1. ScBiS3 (P21/m), Sb substituting for S (next to 3 Bi), 1 in 24: DFT-PBEsol substitution energy 1.76 eV
2. WPt5Cu4 (P4/mmm): PET-OMat-S (machine-learned potential) elastic constant C44 95.67 GPa, Poisson's ratio (Hill average) 0.341, longitudinal speed of sound in a polycrystal 4.182 km/s, transverse speed of sound in a polycrystal 2.054 km/s, elastic Debye temperature 283.7 K
3. HfSiO4 (I41/amd): DFT-HSE06 calculated widest gap near the Fermi level 7.291 eV, calculated gap between filled and empty levels 7.291 eV [expt.: HfSiO4 (amorphous): band gap = 6.0 eV]
4. (100)-oriented Rb$_2$AsOF$_5$ surface (I4mm), 8.9 Å thick: DFT-PBEsol ionization potential 6.31 eV
5. Y2VIr2Rh (C2/m): DFT-r2SCAN density 11.18 g/cm³, mean distance to the nearest neighbour 2.670 Å, lattice constant a 8.514 Å, lattice constant b 5.585 Å, lattice constant c 5.111 Å, β of the conventional cell 118.9 °
6. Hf$_2$NiAl$_3$ (R-3m), neutral Ni vacancy (V$_{\mathrm{Ni}}$), 24-atom simulation cell: LAK density of states within about 0.4 eV of the Fermi level 0.724 states/eV per atom
7. Zr$_8$Pd$_5$Pt$_3$Sn$_2$Ge$_2$Si$_4$ (Cm): PET-MAD-S 1.6 (machine-learned potential) volume 19.6 Å³ per atom
8. (11-20)-oriented FrRuF$_6$ surface (R-3m), 12.2 Å thick: DFT-r2SCAN ionization potential 8.20 eV
9. Co$_2$GaAl, slab cut parallel to the (110) plane, ca. 8 Å thick, outermost aluminum exchanged for hafnium: DFT-HSE06 work function 4.35 eV
10. (010)-oriented Zr$_2$CoGe surface (P2$_1$/m), 11.2 Å thick: DFT-r2SCAN mean distance to the nearest neighbour 2.484 Å, distance between the film's outermost nuclei 9.639 Å, shortest distance between two atoms 2.405 Å
11. LaCN2F (Cmcm): sX-LDA calculated band gap 3.63 eV
12. RbKAg2Cl6 (P-1): BEEF-vdW shear modulus (Hill average) 4.87 GPa, Young's modulus (Hill average) 13.02 GPa, Poisson's ratio (Hill average) 0.336, longitudinal speed of sound in a polycrystal 2.635 km/s, transverse speed of sound in a polycrystal 1.310 km/s, elastic Debye temperature 137.4 K
13. (11-20)-oriented SrAu$_6$Si surface (R-3m), 10.1 Å thick: r2SCAN+SOC surface energy 0.97 J/m²
14. MnCoP$_6$ (C2/m), neutral P vacancy (V$_{\mathrm{P}}$) (site 2 of 4), 32-atom simulation cell: DFT-r2SCAN density of states within about 0.4 eV of the Fermi level 0.261 states/eV per atom, spin polarisation near the Fermi level -72.43 %, net spin moment of the cell 6.958 μB, largest spin moment on one atom 2.841 μB
15. Ga2SnTe (I-42d), (110) surface, 10.9 Å film: HISS+SOC electron affinity 3.83 eV
16. MgHfZn2 (Fm-3m), Au substituting for Zn, 1 in 16: DFT-HSE06 substitution energy -1.09 eV
17. OsOCl$_2$ (Immm), 2D sheet, 3-layer: rVV10 calculated band gap 0.00 eV
18. Hf$_6$NiTe$_2$ (P31m), neutral Te self-interstitial (Te$_{\mathrm{i}}$), 27-atom simulation cell: DFT-r2SCAN density of states within about 0.4 eV of the Fermi level 0.671 states/eV per atom
19. (10-10)-oriented Ca$_3$RhIn$_3$Ge$_2$ surface (P-62m), 12.7 Å thick: MACE-MPA-0 (machine-learned potential) surface energy 0.81 J/m²
20. rock-salt ScSe (Fm-3m), Ti substituting for Sc, 1 in 16: PET-OMat-S (machine-learned potential) substitution energy 1.37 eV
21. Sr2Pt4Ga3Sn (P-4m2): DFT-HSE06 density of states within about 0.4 eV of the Fermi level 0.379 states/eV per atom
22. Sn$_2$OFBr (Cmme): DFT-PBEsol volume 19.7 Å³ per atom
23. (110)-oriented Ba$_2$Zr$_3$O$_8$ surface (C2/m), 17.2 Å thick: DFT (LDA) electron affinity 1.70 eV
24. WMo3ReS10 (Cm), sheet, 1 layer: HSE06+D3(BJ) (remark: doubtful: it includes the strain energy of another functional's geometry) energy of formation -0.78 eV per atom